DFT results

| formula | symmetry | system | method | remark | strain energy (at 1.2% tensile strain) [meV/atom] | strain energy (at 3% tensile strain) [meV/atom] |
|---|---|---|---|---|---|---|
| Ru | Fm-3m | in uniaxial strain normal to (111), lateral lattice held | r²SCAN | run without spin, though a magnetic state lies lower at the highest stress | 3.8 | 23.3 |